Simulation summary

tetragonal B2NiRu2 [#127], Al_Ni, substitution level 1/8 / DFT (PBEsol) / DOS within ~0.4 eV of EF 0.635 states/eV per atom
tetragonal FeNi14Si [#123], neutral Si_Ni (site 3 of 5), 32 atoms per supercell, pure elements as reference / DFT (PBEsol) / energy of formation -1.84 eV
monoclinic Se8Sn2TaV [#10] / HSE06+D3(BJ) / maximum local spin moment 1.836 Bohr magnetons
tetragonal Hf4InRh [#123], (110) slab, 4.6-Å-thick slab / PET-OMat-S (machine-learned potential) / specific surface energy 1.49 J m-2
Pd2AuZn [P4/mmm] / DFT (PBEsol) / cell volume per atom 14.9 Å³/atom
Mg2Cu3Ga [P63/mmc], Li substituting for Ga, 1 in 6 / DFT (r2SCAN) / a 5.042 Å / c-axis lattice parameter 7.894 Å / average of the 6 shortest interatomic distances from the doping site 2.484 Å / volumetric strain based on volume per atom -0.155 %
HfAuIn [P-6m2], (11-20) surface, 11.7 Å film / BEEF-vdW / DOS within ~0.2 eV of EF 0.765 states/eV per atom
Sr3Sn5 [Cmcm] / HISS / DOS within ~0.4 eV of EF 0.336 states/eV per atom
monoclinic Ge4ScY [#13] / DFT (PBEsol) / formation enthalpy -0.49 eV per atom
tetragonal Al5RhW2 [#123], neutral Al_Rh, 32 atoms per supercell, pure elements as reference / PET-OMAD-S (machine-learned potential) / energy of formation -0.54 eV
hexagonal Hf6In2Pt [#189], neutral Hf_In, 27 atoms per supercell, pure elements as reference / PET-MAD-S 1.6 (machine-learned potential) / energy of formation 0.71 eV
rocksaline MgMoN2, (11-20) slab, 4.3-Å-thick slab / DFT (r2SCAN) / ionization potential 3.95 eV
monoclinic BiSb2ScSe6 [#8], isolated sheet, 1 layer thick / HISS (remark: doubtful) / electron affinity χ 4.35 eV
Sr4SSe3 [P2/c] / hybrid DFT (HSE06) / computed lowest direct bandgap 3.145 eV
Ca2Ta2O7 [Fd-3m], Zn substituting for Ca, 1 in 8 / DFT (r2SCAN) / computed largest gap near EF 3.025 eV / computed energy gap between occupied and unoccupied states 3.025 eV
Ag4Au5Cu [P2/m] / DFT (r2SCAN) / volumetric mass density 14.58 g/cm3 / mean nearest-neighbour distance 2.777 Å / a 7.092 Å / b 2.901 Å / c-axis lattice parameter 8.398 Å / conventional unit cell angle β 102.8 deg
rhombohedral La2PTe [#166], Se_Te, substitution level 1/7 / r²SCAN+SOC / DOS within ~0.4 eV of EF 0.414 states/eV per atom
tetragonal Cu4Nb3Ti4W [#107] / DFT (r2SCAN) / cell volume per atom 15.2 Å³/atom
monoclinic MoNbP3Ta [#8] / DFT (PBEsol) / Debye characteristic temperature from elastic data 531.6 K
potassium ferrite (KFeO₂) [No. 122], Rb substitutional on K, 1 of 8 replaced / hybrid DFT (HSE06) / computed largest gap near EF 4.602 eV / computed energy gap between occupied and unoccupied states 4.602 eV / net μ_spin per cell 0.000 Bohr magnetons / maximum local spin moment 3.868 Bohr magnetons
tetragonal AlNbRh2 [#123] / PET-OMat-S (machine-learned potential) / cell volume per atom 14.8 Å³/atom
orthorhombic CoP2Rh4Sr [#71] / PET-OMat-S (machine-learned potential) / cell volume per atom 15.4 Å³/atom
triclinic AuO6Sc3 [#2], (100) slab, 6.4-Å-thick slab / DFT (PBEsol) / ionization potential 5.94 eV
tetragonal AlAs2In2Sb [#119] / SG4 / computed energy gap between occupied and unoccupied states 0.044 eV